{"compound": "pinchite (Hg5O4Cl2)", "system": "O(i)^0 center, supercell size: 44 atoms", "method": "r2SCAN meta-GGA", "maximum atomic displacement in the host lattice [Å]": 0.425}
{"compound": "Ba6NO3F2", "space_group": "C2/m, monoclinic", "system": "La(Ba) center (site 2 of 2), sublattice concentration 1/18", "method": "r2SCAN meta-GGA", "N(E) within ~0.4 eV of EF [states/eV per atom]": 0.231}
{"compound": "H4NI", "space_group": "P4/nmm", "method": "BEEF-vdW", "calculated direct gap Eg,dir [eV]": 3.719}
{"compound": "Zn2Si2As3Sb", "space_group": "C2, monoclinic", "system": "Sn(Sb) center, sublattice concentration 1/4", "method": "DFT-LDA", "remark": "doubtful: it includes the strain energy of another functional's geometry", "substitution energy E_sub [eV]": 0.77}
{"compound": "Sb2Se2Te", "space_group": "R-3m, rhombohedral", "system": "Al(Sb) center, sublattice concentration 1/26", "method": "r2SCAN+D3(BJ)", "a-axis lattice constant [Å]": 4.102, "cell length c [Å]": 29.72, "mean distance between the dopant and its 6 nearest neighbours [Å]": 2.727, "lattice volume change on a per-atom basis [%]": -0.272}
{"compound": "ScV2(110) surface", "space_group": "I4/mmm, tetragonal", "system": "11.2 Å thick layer", "method": "DFT-LDA", "N(E) within ~0.2 eV of EF [states/eV per atom]": 1.312}
{"compound": "HfCoSi(001) surface", "space_group": "Pnma, orthorhombic", "system": "14.0 Å thick layer", "method": "DFT (PBEsol)", "workfunction [eV]": 3.73}
{"compound": "L12-ordered CoPt3", "experimental value": "ordered moment = 1.64 μB (Cu3Au type, for Co, atomically ordered)", "method": "DFT (PBEsol)", "N(E) within ~0.4 eV of EF [states/eV per atom]": 1.331, "spin polarization around the Fermi energy [%]": -42.64, "maximum local spin moment [μ_B]": 1.943}
{"compound": "Sr2Sn", "system": "(001)-oriented film, thickness ≈ 10 Å, Eu substituted for the outermost Sr", "method": "r2SCAN meta-GGA", "magnetization M [μB per atom]": 1.17}
{"compound": "SrZrTeO6", "space_group": "P312, trigonal", "system": "Zr(i)^0 center, relative to the pure elements, supercell of 27 atoms", "method": "HSE06 hybrid DFT", "remark": "doubtful: it includes the strain energy of another functional's geometry", "ΔEf [eV]": -3.45}
{"compound": "CaAu2Al", "space_group": "R-3m", "system": "(11-20) surface, 8.9 Å film", "method": "HSE06 hybrid DFT", "calculated Eg [eV]": 0.00}
{"compound": "NiCuTe(110) surface", "space_group": "F-43m, cubic", "system": "8.2 Å thick layer", "method": "DFT-LDA", "workfunction [eV]": 4.86}